The point defect Se_S (5-fold site) in Na2 Pd1 S2 (No. 36) (1 out of 20) was studied in r²SCAN, where its substitution energy equals 0.2 eV.
The point defect Sn_Sb in Li3SbS4 (lithium thioantimonate) (No. 121) (1 out of 8) was studied in r2SCAN-L (remark: doubtful: it includes the strain energy of another functional's geometry), where its substitution energy equals 0.5 eV.
The point defect Al_Ni (site 1 of 2) in alpha-nickel molybdate (No. 12) (1 out of 4) was studied in HSE06 (remark: doubtful: it includes the strain energy of another functional's geometry), where its substitution energy equals -2.3 eV.
Within HSE06, the point defect Re_Nb in A15 triniobium aluminide (No. 223) (1 out of 24) is found to have a substitution energy of -0.6 eV.
Within HSE06, the point defect Sn_In (site 2 of 4) in As1 Ga2 In4 Sb5 (No. 156) (1 out of 12) (remark: doubtful: it includes the strain energy of another functional's geometry) is found to have a substitution energy of 0.9 eV.
The point defect Te_B (site 2 of 3) in YB4 (yttrium tetraboride) (No. 127) (1 out of 32) was studied in PET-OMAD-S (machine-learned potential), where its substitution energy equals 4.8 eV.
Within PBEsol, the point defect Sb_Pb (9-fold site) in F1 Pb3 Sr5 (No. 69) (1 out of 12) is found to have a substitution energy of -1.2 eV.
The point defect Zr_Ti in Cu1 Ni2 Ti1 (No. 59) (1 out of 8) was studied in PET-OMat-S (machine-learned potential), where its substitution energy equals 0.1 eV.
Within PBEsol, Br substituting for Se (next to 1 In and 2 Sb) in Ba2InSbSe5 (P21) (1 in 20) (remark: doubtful) is found to have a substitution energy of -0.2 eV.
Cr substituting for V in BaV2P2 (I4/mmm) (1 in 10) was studied in LDA (remark: doubtful: it includes the strain energy of another functional's geometry), where its substitution energy equals 0.5 eV.
Within HSE06, the point defect Co_Cu in Cu1 Hf1 P2 (No. 129) (1 out of 8) is found to have a substitution energy of -0.1 eV.
Within r²SCAN, Sb substituting for P in Cu3PSe4 (I-42m) (1 in 5) is found to have a substitution energy of -0.1 eV.
Within BLYP, the point defect Ge_Bi (site 2 of 2) in Bi2 Ir1 Li1 O6 (No. 146) (1 out of 6) (remark: doubtful: it includes the strain energy of another functional's geometry) is found to have a substitution energy of 0.7 eV.
Within r²SCAN, the point defect Ir_Ta in orthorhombic lanthanum tantalate (1 out of 4) is found to have a substitution energy of 8.8 eV.
Within PBEsol, Zn substituting for Al (site 1 of 2) in Ba2AlTaO6 (R-3m) (1 in 4) (remark: doubtful) is found to have a substitution energy of 5.8 eV.
Within PET-MAD-S 1.6 (machine-learned potential), the point defect La_Sc (next to 8 Al) in Ag1 Al3 Sc4 (No. 47) (1 out of 16) is found to have a substitution energy of 0.8 eV.
Within PBEsol, the point defect P_C in C1 Si3 (No. 187) (1 out of 8) is found to have a substitution energy of -1.7 eV.
Within r²SCAN, the point defect Sc_Ba in Ba1 Hf1 O6 Sr1 Zr1 (No. 4) (1 out of 4) (remark: doubtful: it includes the strain energy of another functional's geometry) is found to have a substitution energy of 2.2 eV.
Within r²SCAN, Cd substituting for In (site 3 of 3) in AgIn5 (P4/mmm) (1 in 20) is found to have a substitution energy of 0.0 eV.
The point defect O_N (site 3 of 3) in Al2 Ga4 N5 P1 (No. 146) (1 out of 10) was studied in PBEsol, where its substitution energy equals -0.8 eV.
The point defect Sb_Zn in Ba2 Cl2 O2 Zn1 (No. 12) (1 out of 6) was studied in PBEsol, where its substitution energy equals 2.4 eV.
The point defect Cu_Pd in Fe1 Ni7 Pd2 (No. 10) (1 out of 6) was studied in r²SCAN, where its substitution energy equals -0.1 eV.
The point defect Se_S (site 2 of 7) in S7 Sn3 Te1 Ti1 (No. 156) (1 out of 21) was studied in PET-OMAD-S (machine-learned potential) (remark: doubtful: it includes the strain energy of another functional's geometry), where its substitution energy equals 0.2 eV.
The point defect Sr_K in I5 K1 Na4 (No. 71) (1 out of 5) was studied in r²SCAN (remark: doubtful), where its substitution energy equals 1.4 eV.